DFT results

Within ωB97M-V//ωB97X-D3(BJ), gaseous MeCp (name: methylcyclopentadienyl radical) is found to have a weight of C-centered 2p orbitals in the relaxed anion's excess-electron orbital of 96 % and an excess-electron orbital RMS radius (optimised anion) of 1.8 Å. Within ωB97M-V//ωB97X-D3(BJ), gaseous IrCp(C2H4)2 (name: (cyclopentadienyl)bis(ethylene)iridium) (remark: the ion is at best metastable) is found to have a weight of C-centered 2p orbitals in the relaxed anion's excess-electron orbital of 48 %, a weight of Ir-centered 5d orbitals in the relaxed anion's excess-electron orbital of 40 %, a fraction of the relaxed anion's excess-electron orbital outside the occupied free-atom shells of 5 % and an excess-electron orbital RMS radius (optimised anion) of 2.2 Å. gaseous GaMe2(acac) (name: (acetylacetonato)dimethylgallium) was studied in ωB97M-V//ωB97X-D3(BJ), where its weight of C-centered 2p orbitals in the relaxed anion's excess-electron orbital equals 64 %, its weight of O-centered 2p orbitals in the relaxed anion's excess-electron orbital equals 22 %, its weight of H-centered 1s orbitals in the relaxed anion's excess-electron orbital equals 9 %, its fraction of the relaxed anion's excess-electron orbital outside the occupied free-atom shells equals 5 % and its excess-electron orbital RMS radius (optimised anion) equals 2.1 Å. gaseous Ni(CO)2(PF3) (name: dicarbonyl(trifluorophosphine)nickel) was studied in ωB97M-V//ωB97X-D3(BJ), where its weight of C-centered 2p orbitals in the relaxed anion's excess-electron orbital equals 46 %, its weight of P-centered 3p orbitals in the relaxed anion's excess-electron orbital equals 19 %, its weight of O-centered 2p orbitals in the relaxed anion's excess-electron orbital equals 17 %, its fraction of the relaxed anion's excess-electron orbital outside the occupied free-atom shells equals 14 % and its excess-electron orbital RMS radius (optimised anion) equals 2.3 Å. Within ωB97M-V//ωB97X-D3(BJ), gaseous AuMe(CO) (name: carbonyl(methyl)gold) is found to have a weight of C-centered 2p orbitals in the relaxed anion's excess-electron orbital of 61 %, a weight of O-centered 2p orbitals in the relaxed anion's excess-electron orbital of 23 %, a fraction of the relaxed anion's excess-electron orbital outside the occupied free-atom shells of 7 % and an excess-electron orbital RMS radius (optimised anion) of 2.0 Å. Within ωB97M-V//ωB97X-D3(BJ), gaseous InBr3(py) (name: tribromo(pyridine)indium) is found to have a weight of C-centered 2p orbitals in the relaxed anion's excess-electron orbital of 73 %, a weight of N-centered 2p orbitals in the relaxed anion's excess-electron orbital of 23 % and an excess-electron orbital RMS radius (optimised anion) of 2.0 Å. gaseous HCO (name: formyl radical) was studied in ωB97M-V//ωB97X-D3(BJ), where its weight of C-centered 2p orbitals in the relaxed anion's excess-electron orbital equals 36 %, its weight of O-centered 2p orbitals in the relaxed anion's excess-electron orbital equals 30 %, its weight of C-centered 2s orbitals in the relaxed anion's excess-electron orbital equals 14 %, its weight of H-centered 1s orbitals in the relaxed anion's excess-electron orbital equals 14 %, its fraction of the relaxed anion's excess-electron orbital outside the occupied free-atom shells equals 6 % and its excess-electron orbital RMS radius (optimised anion) equals 1.6 Å. Within ωB97M-V//ωB97X-D3(BJ), gaseous CHFCl (name: chlorofluoromethyl radical) is found to have a weight of C-centered 2p orbitals in the relaxed anion's excess-electron orbital of 53 %, a weight of C-centered 2s orbitals in the relaxed anion's excess-electron orbital of 18 %, a weight of Cl-centered 3p orbitals in the relaxed anion's excess-electron orbital of 13 %, a weight of F-centered 2p orbitals in the relaxed anion's excess-electron orbital of 9 % and an excess-electron orbital RMS radius (optimised anion) of 1.5 Å.